PBEsol on rescaled r²SCAN geometries predicts that the Al_Si–C_Ni pair with C off-center in nickel silicide NiSi [Pnma] (MnP-type structure, 96-site supercell, pair separation 4.11 Å, ideal site separation 4.09 Å, 1 shared host neighbour(s), C coordinated by 4 Si and 1 Ni) (remark: not checked against measurements; may include binding to the vacancy beside C; the interaction reaches far, so further shells and periodic images may matter) has a binding energy (positive for attraction) of 0.080 eV.
HSE06+rVV10 on r²SCAN+rVV10 geometries gives one Sc atom on free-standing monolayer 1H-WS2 with a vacancy of one W and three of its S neighbours (cut from the upper face) (remark: the same calculation in r2SCAN+rVV10 missed its lab check) an Eb at the lowest-energy site, relative to the free atom (positive = bound) of 6.33 eV, a saddle-point energy for permeation relative to the free atom of -6.07 eV, a most favourable site energy, adatom on the perfect sheet taken as zero of -4.89 eV and an energy of the penetration transition state referenced to the adatom on the pristine sheet of -4.64 eV.
DFT (r2SCAN) predicts that the Ni-Cl complex formed by replacing two Cu atoms with one Ni and one Cl in Cu [Fm-3m] (supercell with 108 lattice sites) (remark: this method missed its lab check on indium's pairs in Cu and Ag) has a binding energy (most stable structure identified, positive for attraction and negative for repulsion) of 0.026 eV.
DFT (r2SCAN) gives a pair of O atoms occupying interstitial sites in W [Im-3m] (supercell with 108 lattice sites) (remark: not checked against measurements; the interaction reaches far, so further shells and periodic images may matter) a binding energy (most stable structure identified, positive for attraction and negative for repulsion) of 1.414 eV.
RPBE-D3(0) on r²SCAN+rVV10 geometries predicts that a lone Se atom on free-standing monolayer h-BN with one B vacancy whose 3 bordering atoms are exchanged for O (remark: barely checked against measurements) has an Eb (most stable site, vs. free atom, positive when bound) of 0.42 eV and an energy of the most stable site referenced to the pristine-sheet adatom of -0.01 eV.
DFT (r2SCAN) gives the N-O interstitial pair in Ru [P63/mmc] (supercell: 96 sites, separation: 2.48 Å, shared host neighbors: 2, Ru neighbors: 6 for N, 4 for O) (remark: not checked against measurements) a binding energy (positive for attraction) of -0.128 eV.
PBEsol on rescaled r²SCAN geometries gives the Al-H pair (Al on Mo's site and interstitial H) in Mo [Im-3m] (108-site supercell, 4.76 Å apart, sharing 1 host neighbour, H beside 4 Mo) (remark: not checked against measurements) a binding energy (positive for attraction) of 0.036 eV.
rev-vdW-DF2 on r²SCAN+rVV10 geometries predicts that one vanadium atom on an unsupported 1H-MoS2 monolayer with two neighbouring columns of sulfur removed (remark: the same calculation in r2SCAN+rVV10 missed its lab check; at its deepest site the atom has taken the place of one S, which it pushed off) has an Eb at the lowest-energy site, relative to the free atom (positive = bound) of 5.10 eV and a most favourable site energy, adatom on the perfect sheet taken as zero of -2.44 eV.